{"compound": "TiPdGe(11-20)", "space_group": "P-6m2", "system": "10.6 Å film", "method": "rMS-RPBEl", "work function [eV]": 4.20}
{"compound": "TaVGe", "space_group": "Pnma", "system": "(010) surface, 5.1 Å film", "method": "r2SCAN+D3(BJ)-ATM", "work function [eV]": 3.87}
{"compound": "La5FeAg2", "system": "(010) surface slab, about 12 Å thick (on the ordered crystal's own axes)", "method": "r²SCAN", "work function [eV]": 3.01}
{"compound": "BaRh2In5(010)", "space_group": "Immm", "system": "19.5 Å film", "method": "LDA", "work function [eV]": 3.61}
{"compound": "Pd2Ni(001)", "space_group": "I4/mmm", "system": "16.3 Å film", "method": "PBEsol", "work function [eV]": 5.14}
{"compound": "BaPdSiGe2(100)", "space_group": "I4mm", "system": "6.8 Å film", "method": "r2SCAN+SOC", "work function [eV]": 3.61}
{"compound": "body-centered cubic V(0001)", "system": "10.6 Å film", "experiment": "V (Im-3m): work function 4.3 eV (bulk)", "method": "PBEsol", "work function [eV]": 3.95}
{"compound": "Ti5TaIn4", "space_group": "P4/mmm", "system": "(101) surface, 11.7 Å film", "method": "HSE06", "work function [eV]": 3.76}
{"compound": "Mg4Pd2Ag3", "space_group": "P-3m1", "system": "(10-10) surface, 15.6 Å film", "method": "r2SCAN+D3(BJ)-ATM", "work function [eV]": 4.03}
{"compound": "Zr4TiIn3(100)", "space_group": "I4/mmm", "system": "8.7 Å film", "method": "HSE06", "work function [eV]": 3.80}
{"compound": "Ca6Pt5Ag(010)", "space_group": "Cmmm", "system": "22.0 Å film", "method": "r²SCAN", "work function [eV]": 2.85}
{"compound": "Nb3CN2", "space_group": "P-62m", "system": "(10-10) surface, 4.4 Å film", "method": "r²SCAN", "work function [eV]": 3.78}
{"compound": "CrIr3", "space_group": "Pm-3m", "system": "(311) surface, 3.4 Å film", "method": "r²SCAN", "remark": "doubtful", "work function [eV]": 4.74}
{"compound": "V3WAl2C2(11-20)", "space_group": "P3m1", "system": "4.4 Å film", "method": "HSE06", "work function [eV]": 3.99}
{"compound": "Ca3Mg4Y2", "system": "(0001) surface slab, about 10 Å thick (on the ordered crystal's own axes), with Na for the outermost Ca", "method": "HSE06", "remark": "doubtful", "work function [eV]": 2.77}
{"compound": "Co3Zn(110)", "space_group": "P4/mmm", "system": "5.3 Å film", "method": "LDA", "work function [eV]": 5.01}
{"compound": "BaRuPF(101)", "space_group": "P4/nmm", "system": "11.2 Å film", "method": "r²SCAN", "work function [eV]": 3.57}
{"compound": "Mn2Te3(10-11)", "space_group": "P63/mcm", "system": "8.1 Å film", "method": "HLE17", "work function [eV]": 5.65}
{"compound": "Zr2Ta3Ir(10-10)", "space_group": "P63/mmc", "system": "4.8 Å film", "method": "r²SCAN", "work function [eV]": 3.80}
{"compound": "SrRuPF(100)", "space_group": "P4/nmm", "system": "14.0 Å film", "method": "HSE06", "work function [eV]": 3.49}
{"compound": "W2Al", "system": "(11-20) surface slab, about 13 Å thick ({110} on the underlying cubic axes), with Cu for the outermost Al", "method": "r²SCAN", "work function [eV]": 4.84}
{"compound": "Hf3Ru2Pd(101)", "space_group": "P4/mmm", "system": "12.1 Å film", "method": "BEEF-vdW", "work function [eV]": 3.91}
{"compound": "BaAu3Si(100)", "space_group": "I4mm", "system": "7.0 Å film", "method": "HSE06", "work function [eV]": 3.48}
{"compound": "Pt7ZnSi2(100)", "space_group": "I4/mmm", "system": "3.9 Å film", "method": "PBEsol", "work function [eV]": 5.26}